crystal  system  theory  remark  largest void radius at 21% strain (measured to the nearest nucleus) [Å]  largest lateral slip between neighbouring atoms (at 21% strain) [Å]
N solute occupying an interstice in the Σ3 (111)/[1-10] symmetric tilt GB of bcc Mo  one N atom per 0.17 nm² of boundary, pulled along its normal at 0 K with the lateral lattice held, 30-site bicrystal 4.5 Å across at its narrowest with boundaries 14 Å apart, strain counted from the clean bicrystal's length  r2SCAN  not fully relaxed  2.6  1.6